{"compound": "Ti3MoSi2C6", "space_group": "C2", "system": "(1 0 0) surface, 9.7-Å-thick slab", "method": "PET-MAD-S 1.6 (machine-learned potential)", "surface energy [J/m2]": 1.8}
{"compound": "zinc-blende cadmium(II) sulfide", "system": "(1 1 0) surface, 6.2-Å-thick slab", "method": "GGA-PBEsol", "surface energy [J/m2]": 0.5}
{"compound": "Sc3RuC4", "space_group": "Immm", "system": "(100) surface, 8.2 Å film", "method": "r²SCAN+D3(BJ)-ATM", "remark": "doubtful: it includes the strain energy of another functional's geometry", "surface energy [J/m2]": 2.5}
{"compound": "TiNi2Al3", "space_group": "P-3m1", "system": "(10-10) surface, 7.2-Å-thick slab", "method": "GGA-PBE", "surface energy [J/m2]": 1.3}
{"compound": "GeSc2SeTe3", "space_group": "Imm2", "system": "(010) surface, 8.7 Å film", "method": "PET-OMAD-S (machine-learned potential)", "surface energy [J/m2]": 0.4}
{"compound": "FeCo2", "space_group": "Cmcm", "system": "(001) surface, 6.1 Å film", "method": "GGA-PBEsol", "surface energy [J/m2]": 2.4}
{"compound": "YPd2Sb2", "space_group": "P4/nmm", "system": "(1 0 0) surface, 6.7-Å-thick slab", "method": "GGA-PBE", "surface energy [J/m2]": 0.7}
{"compound": "fluorite-type CoSi2", "space_group": "Fm-3m", "system": "(110) surface, 5.6 Å film", "method": "rev-vdW-DF2", "remark": "doubtful: it includes the strain energy of another functional's geometry", "surface energy [J/m2]": 1.9}
{"compound": "Ti3Se4", "space_group": "P63/m", "system": "(0001) surface, 7.1-Å-thick slab", "method": "PET-OMat-S (machine-learned potential)", "surface energy [J/m2]": 0.7}
{"compound": "PtAu", "space_group": "R-3m", "system": "(10-10) surface, 5.7-Å-thick slab", "method": "r²SCAN", "remark": "doubtful: it includes the strain energy of another functional's geometry", "surface energy [J/m2]": 1.4}
{"compound": "CdHgZn2S4", "space_group": "Cm", "system": "(0 1 0) surface, 5.9-Å-thick slab", "method": "GGA-PBE", "remark": "doubtful: it includes the strain energy of another functional's geometry", "surface energy [J/m2]": 0.3}
{"compound": "cooperite (platinous sulfide)", "system": "(1 0 1) surface, 12.2-Å-thick slab", "method": "GGA-PBEsol", "remark": "doubtful: it includes the strain energy of another functional's geometry", "surface energy [J/m2]": 0.9}